DFT results

[DFT-PBEsol] Hf2Nb2WC5 [R3m, no. 160], silicon atom occupying a carbon lattice site (Si_{C}) (next to 6 Hf), site fraction 1/20: mean density of states in a window of roughly ±0.4 eV centred on E_F = 0.293 states/eV per atom
[DFT-PBEsol] Mg2HfGa5 [P-1, no. 2], neutral gallium interstitial (Ga_{i}), 32-atom simulation cell (remark: doubtful): mean density of states in a window of roughly ±0.4 eV centred on E_F = 0.355 states/eV per atom
[OFR2] PtBi2 [P-3m1, no. 164], antimony atom occupying a bismuth lattice site (Sb_{Bi}), 5.56% Sb doping: mean density of states in a window of roughly ±0.4 eV centred on E_F = 0.582 states/eV per atom
[DFT-HSE06] BaIrP [Cmce, no. 64]: mean density of states in a window of roughly ±0.4 eV centred on E_F = 0.282 states/eV per atom
[r2SCAN+rVV10] Sr5BiAs2 [Fmmm, no. 69], nickel atom occupying an arsenic lattice site (Ni_{As}), site fraction 1/8: mean density of states in a window of roughly ±0.4 eV centred on E_F = 0.153 states/eV per atom, spin polarisation of the electronic states near the Fermi level = -5.05 %, total magnetization of the cell = 3 Bohr magnetons, maximum local spin moment = 0.159 Bohr magnetons
[OFR2] D019 Mg3Y [P63/mmc], neutral H interstitial, 24-atom cell: mean density of states in a window of roughly ±0.4 eV centred on E_F = 0.685 states/eV per atom
[DFT-r2SCAN] RuNi2Al3 [P-3m1, no. 164], germanium atom occupying an aluminum lattice site (Ge_{Al}) (next to 6 Ni and 2 Ru), site fraction 1/18: mean density of states in a window of roughly ±0.4 eV centred on E_F = 0.495 states/eV per atom
[DFT-r2SCAN] InCoF6 [R-3], neutral In interstitial, 32-atom cell (remark: doubtful: the cells may differ in a second way, such as a distortion that only some of them made, so their differences needn't come from the stated change): mean density of states in a window of roughly ±0.4 eV centred on E_F = 0.180 states/eV per atom